DFT results

We ran PBEsol on Sc5InN6 (space group No. 12) (+1% equibiaxial strain in (001)) and found that its maximum first-shell bond length around scandium is 2.288 Å and its out-of-plane strain ε_⊥ for the (001) orientation is -0.617 %.

We ran PBE on YSc4N5 (space group No. 71) (-3% equibiaxial strain in (100)) and found that its maximum first-shell bond length around scandium is 2.316 Å and its out-of-plane strain ε_⊥ for the (100) orientation is 1.536 %.

We ran PBE on YSc6InN8 (space group No. 65) (+1.5% equibiaxial strain in (001)) and found that its maximum first-shell bond length around scandium is 2.340 Å and its out-of-plane strain ε_⊥ for the (001) orientation is -0.721 %.

We ran PBE on BaScInSi2 (space group No. 65) and found that its maximum first-shell bond length around scandium is 2.874 Å.

We ran PBEsol on Sc2InAl2N5 (space group No. 12) (-1% equibiaxial strain in (010)) and found that its maximum first-shell bond length around scandium is 2.321 Å and its out-of-plane strain ε_⊥ for the (010) orientation is 0.489 %.

We ran PBEsol on ScVSiGe (space group No. 26) and found that its maximum first-shell bond length around scandium is 2.853 Å.

When Sc4HfZrO10 (space group No. 38) (-0.5% equibiaxial strain in (001)) is calculated with PBEsol, the maximum first-shell bond length around scandium is 2.276 Å and the out-of-plane strain ε_⊥ for the (001) orientation is 0.418 %.

We ran PBEsol on YSc2InN4 (space group Cm) (+1% uniaxial strain along [100]) and found that its maximum first-shell bond length around scandium is 2.382 Å and its mean transverse normal strain is -0.201 %.